When Y₂Pt₆CuB (space group R3̄m, rhombohedral) is calculated with r²SCAN, the B-site V_zz is -0.34 ×10²¹ V/m².

When CaPt₆B₄ (space group P3̄m1, trigonal) is calculated with r²SCAN, the Pt-site V_zz is 26.5 ×10²¹ V/m² and the η_Q(Pt) is 0.18.

We ran r²SCAN on SrMgPtGa₂ (space group Imm2, orthorhombic) and found that its Pt-site V_zz is 18.2 ×10²¹ V/m² and its η_Q(Pt) is 0.15.

When Ag3AuIn3O8 (space group P-1) is calculated with r²SCAN, the Au-site V_zz is 5.99 ×10²¹ V/m², the η_Q(Au) is 0.58, the Au quadrupolar coupling magnitude is 79.2 MHz and the highest pure quadrupole resonance frequency of gold is 41.8 MHz.

When YIrF7 (space group P21/c) is calculated with r²SCAN, the Ir-site V_zz is -42.0 ×10²¹ V/m², the η_Q(Ir) is 0.07, the Ir quadrupolar coupling magnitude is 830 MHz and the highest pure quadrupole resonance frequency of iridium is 415 MHz.

We ran r2SCAN+rVV10 on ordered La₃IrTe₁.₅Se₀.₅ (space group C2/m, monoclinic) and found that its Ir-site V_zz is 15.0 ×10²¹ V/m², its η_Q(Ir) is 0.51, its Ir quadrupolar coupling magnitude is 297 MHz and its highest pure quadrupole resonance frequency of iridium is 155 MHz.

When MgPtAg2 (space group P4/mmm) is calculated with r²SCAN, the Pt-site V_zz is -10.8 ×10²¹ V/m² and the η_Q(Pt) is 0.00.

When NiRh₆Ir₂ (space group P1̄, triclinic) is calculated with r²SCAN, the Ir-site V_zz is -2.76 ×10²¹ V/m² and the η_Q(Ir) is 0.45.